Calculations on WO3 (R-3c, #167) with r²SCAN with the gap of HSE06, with independent particles yield a film k at 248 nm of 1.52 and a film refractive index at 248 nm of 2.43.
Calculations on Li3(O2)2 (P-6m2, #187) with r2SCAN yield a mass density of 2.35 g/cc, an E_hull (compound itself excluded from the hull) of 24 meV per atom and an E_coh per atom of 3.57 eV/atom.
With r²SCAN+rVV10, for the best-conducting or the mean polarisation, we obtain for InTe (Fm-3m) a photon energy at which the imaginary part of the interband dielectric function reaches 1 (highest-conductivity polarization or polarization average) of 1.74 eV and a lowest plasmon excitation energy (polarization-averaged or polarized along the best-conducting direction) of 1.64 eV.
With HSE06, with r²SCAN's spin-orbit correction, we obtain for BaGe2O5 (Cmce, #64) a calculated bandgap of the photodiode absorber of 3.96 eV.